Calculated properties

Formula & Space group & System & Functional & Remark & Result \\
\hline
clean Mo(110) & - & band of the wag of CH2 bonded to two Mo and N (mixed with the rock of CH3 bonded to N; one mode per cell) at the reacting site after the step NMe2* → MeN=CH2* + H* (earlier: NMe2 is adsorbed alone), 1.1 nm² supercell & DFT-PBEsol & such values missed their lab check in r2SCAN+rVV10; the product may have lower forms & harmonic frequency 1167 cm-1 \\
OH-terminated 4H-SiC(0001) (one OH per surface Si atom) & - & band of the Si-O stretch of OH bonded to Si (the lower in wavenumber of 2 such; 6 modes per cell) at the reacting site before the step O-H* + Hf(NMe2)4 → O-Hf(NMe2)3* + HNMe2, 1.0 nm² supercell & DFT-PBEsol & an idealized termination & intensity-weighted average harmonic wavenumber 834 cm-1 \\
a-Si$_{3}$N$_{4}$ with NH$_{2}$ and NH surface densities of 4.3 and 4.3 nm⁻² & - & band of the symmetric N-H stretch of hydrogen-bonded NH2 bonded to Si (mixed with the antisymmetric N-H stretch of weakly hydrogen-bonded NH2 bonded to Si; one mode per cell) at the reacting site before the step N-H* + SiMe3(NMe2) → N-SiMe3* + HNMe2, 1.2 nm² supercell & r²SCAN+rVV10 & such values missed their lab check in r2SCAN+rVV10; one small patch, and a learned potential made the glass & harmonic frequency 3519 cm-1 \\
alpha-cristobalite SiO$_{2}$ (101) surface carrying 4.9 × 10¹⁴ single silanols/cm² & - & gain peak (mostly the C-H stretch of CH bonded to two O) in the infrared difference spectrum (after less before, reacting groups only, field normal to the surface, 20 cm-1 line width) of the step O-HfCl3* + HCOOH → O-HfCl2(O2CH)* + HCl (earlier: HfCl4 binds at O-H and loses Cl as HCl), 1.6 nm² supercell & r²SCAN+rVV10 & such values missed their lab check in r2SCAN+rVV10; the product may have lower forms & harmonic frequency 3067 cm-1 \\
clean Ru(0001) & - & band of the symmetric Ru-N stretch of NH2 bonded to two Ru (2 modes per cell) at the reacting site after the step N2H4 → NH2* + NH2* (N2H4 dissociates at its N-N bond), 1.0 nm² supercell & rev-vdW-DF2 & such values missed their lab check in r2SCAN+rVV10; the product may have lower forms & intensity-weighted average harmonic wavenumber 499 cm-1 \\
cubic BAs & F-43m & As on B's site next to interstitial H, charge 0, C3v symmetry, local vibrational mode: the 2nd highest of 2, a bend or wag of H across its bond to As, 2-fold degenerate & DFT-r2SCAN & - & harmonic vibrational frequency 1011 cm-1; harmonic wavenumber for a supercell of 64 lattice sites with single-k-point sampling 994 cm-1 \\
OH-terminated amorphous InGaZnO$_{4}$ (6.9 OH nm⁻²) & - & band of the antisymmetric deformation of CH3 bonded to C (4 modes per cell) at the reacting site after the step O-AlMe(OiPr)* + H2O → O-Al(OH)(OiPr)* + CH4 (earlier: AlMe2(OiPr) monomer binds at O-H and loses Me as CH4), 1.2 nm² supercell & rev-vdW-DF2 & such values missed their lab check in r2SCAN+rVV10; one small patch, and a learned potential made the glass; the product may have lower forms & intensity-weighted average harmonic wavenumber 1443 cm-1 \\
Si(100)-(2×1), with one H on each dimer atom & - & gain peak (mostly the umbrella of CH3 bonded to C) in the infrared difference spectrum (after less before, reacting groups only, field normal to the surface, 20 cm-1 line width) of the step Si-H* + Mo(NtBu)2(NMe2)2 → Si-Mo(NtBu)2(NMe2)* + HNMe2, 1.2 nm² cell & r²SCAN+rVV10 & the product may have lower forms & harmonic frequency 1366 cm-1 \\
bare (010) surface of β-Ga$_{2}$O$_{3}$ & - & band of the rock of CH3 bonded to N (the 3rd highest in wavenumber of 3 such; 2 modes per cell) at the reacting site after the step SiMe3(NMe2) → SiMe3* + NMe2*, 1.4 nm² supercell & rev-vdW-DF2 & such values missed their lab check in r2SCAN+rVV10; the product may have lower forms & intensity-weighted average harmonic wavenumber 1101 cm-1 \\
wurtzite GaN & P63mc & B on Ga's site next to Li on Ga's site, charge -2, C1 symmetry, local vibrational mode: the highest of 8 found about its light atoms, mainly a stretch of N-B & HSE06 at r²SCAN's lattice & further local modes may be missing & harmonic vibrational frequency 873 cm-1 \\
bare monoclinic HfO2(-111) & - & band of the torsion of CH3 bonded to N (mixed with the skeletal bend at Si bonded to two C, N and O; rock of CH3 bonded to Si; the highest in wavenumber of 3 such; one mode per cell) at the reacting site after the step SiMe2(NMe2)2 → SiMe2(NMe2)* + NMe2*, 1.3 nm² cell & rev-vdW-DF2 & such values missed their lab check in r2SCAN+rVV10; the product may have lower forms & harmonic frequency 379 cm-1 \\
monoclinic ZrO2 & P21/c & Cl on O's site next to interstitial H, charge -1, at a 3-fold site of O, C1 symmetry, local vibrational mode: the 3rd highest of 3 & DFT-r2SCAN & - & harmonic vibrational frequency 907 cm-1; harmonic wavenumber for a supercell of 72 lattice sites with single-k-point sampling 905 cm-1; ¹⁸O-labelled mode wavenumber in the harmonic approximation (label replacing one ¹⁶O at 2.31 Å from the H of the defect) 905 cm-1 \\
clean Cu(100) & - & band of the umbrella of CH3 bonded to N (mixed with the antisymmetric deformation of CH3 bonded to Si; 2 modes per cell) at the reacting site after the step SiMe3(NMe2) → SiMe3* + NMe2*, 1.0 nm² supercell & DFT-PBEsol & such values missed their lab check in r2SCAN+rVV10; the product may have lower forms & intensity-weighted average harmonic wavenumber 1350 cm-1 \\
otherwise hydrogen-passivated Si$_{0.25}$Ge$_{0.75}$(001)-2×1 surface & - & band of the antisymmetric B-H stretch of BH2 bonded to two Si (one mode per cell) at the reacting site after the step B2H6(g) → BH3* + BH3(g) (at the two atoms of one dimer (bare Si and bare Si)), 2.5 nm² supercell & DFT-PBEsol & the product may have lower forms & harmonic frequency 2542 cm-1 \\
clean Co(0001) & - & band of the Mo-Cl stretch of Cl bonded to Mo (one mode per cell) at the reacting site after the step MoO2Cl2 → MoO2Cl* + Cl*, 0.8 nm² supercell & rev-vdW-DF2 & such values missed their lab check in r2SCAN+rVV10; the product may have lower forms & harmonic frequency 397 cm-1 \\
zinc-blende InP & F$\bar{4}$3m, cubic & Be–Se defect pair (Be$_{\mathrm{In}}$–Se$_{\mathrm{P}}$), charge 0, C3v symmetry, local vibrational mode: the highest of 4, 2-fold degenerate & RPBE at r²SCAN's lattice & - & harmonic wavenumber for a supercell of 64 lattice sites with single-k-point sampling 504 cm-1 \\
H-saturated Si$_{0.5}$Ge$_{0.5}$(100)-(2×1) with one H per dimerized surface atom & - & band of the Ge-H stretch of GeH bonded to three Si (one mode per cell) at the reacting site before the step Si-H* + Hf(NEtMe)4 → Si-Hf(NEtMe)3* + HNEtMe, 1.2 nm² supercell & r²SCAN+rVV10 & one random arrangement of the alloy & harmonic frequency 2067 cm-1; anharmonicity-corrected wavenumber (Morse model) 1985 cm-1; harmonic wavenumber ν̃ of the deuterated analogue (D instead of H) 1471 cm-1 \\
cubic Y$_{2}$O$_{3}$ & - & Ge–H defect pair (Ge$_{\mathrm{Y}}$–H$_{\mathrm{i}}$), charge 0, C1 symmetry, local vibrational mode: the highest of 3, mainly a stretch of O-H & RPBE at r²SCAN's lattice & rough, as the stretch pulls hard on its neighbours & harmonic vibrational frequency 2991 cm-1 \\
clean Rh(111) & - & band of the Rh-C stretch of C bonded to Ni, O and Rh (mixed with the skeletal bend at Ni bonded to three C and three Rh; one mode per cell) at the reacting site after the step Ni(CO)4 → Ni(CO)3* + CO*, 1.0 nm² supercell & rev-vdW-DF2 & such values missed their lab check in r2SCAN+rVV10; the product may have lower forms & harmonic frequency 434 cm-1 \\
hydroxyl-covered α-Al$_{2}$O$_{3}$(0001) with terminal OH at 5.1/nm² and bridge-bonded OH at 5.1/nm² & - & band of the bend of OH bonded to three Al (mixed with the antisymmetric Al-O stretch of OH bonded to three Al; the lower in wavenumber of 2 such; 7 modes per cell), 1.4 nm² supercell & DFT-PBEsol & such values missed their lab check in r2SCAN+rVV10 & intensity-weighted average harmonic wavenumber 648 cm-1 \\
wurtzite ZnO & - & Ag–N defect pair (Ag$_{\mathrm{Zn}}$–N$_{\mathrm{O}}$), charge +2, C1 but nearly Cs symmetry, local vibrational mode: the only one, mainly a stretch of O-N & DFT-r2SCAN & its lab check passed, but had no case like this & harmonic vibrational frequency 1333 cm-1; harmonic wavenumber after ¹⁴N → ¹⁵N isotopic substitution at the defect N atom 1309 cm-1; ¹⁸O-labelled mode wavenumber in the harmonic approximation (label replacing one ¹⁶O at 1.27 Å from the N of the defect) 1299 cm-1 \\
2H-WSe2 & P63/mmc & Mo on W's site next to P on Se's site, 2H polytype, at the measured lattice, charge 0, Cs symmetry, local vibrational mode: the 3rd highest of 3, mainly a stretch of W-P & DFT-r2SCAN & - & harmonic vibrational frequency 355 cm-1 \\
cuprite (Cu$_{2}$O) & - & N–vacancy defect pair (N$_{\mathrm{O}}$–Va$_{\mathrm{O}}$), charge 0, Cs but nearly C2v symmetry, local vibrational mode: the 3rd highest of 3 & RPBE at r²SCAN's lattice & its lab check passed, but had no case like this; may lie within the host's longitudinal optical band & harmonic vibrational frequency 666 cm-1 \\